Computed values

Task: estimate the r²SCAN result for a random substitutional alloy of Sr$_{2}$Mg$_{0.25}$Ca$_{0.75}$WO$_{6}$ in No. 87 (remark: The cell didn't keep the structure that is given, since the atoms of one kind of site moved 0.35 Å together, so its values are those of a distorted form).
Answer: mean lengths of the given structures bonds (Mg–O) 2.13 Å and mean lengths of the given structures bonds (Ca–O) 2.27 Å

Q: What does r²SCAN+rVV10 give for a random substitutional alloy of (Bi$_{0.625}$Fe$_{0.375}$)$_{2}$S$_{3}$ in No. 62 (remark: The cell didn't keep the structure that is given, since its atoms moved up to 1.2 Å from their sites and it was strained by 20%, so its values are those of a distorted form)?
A: The mean lengths of the given structures bonds (Bi–S) is 2.79 Å and the mean lengths of the given structures bonds (Fe–S) is 2.39 Å.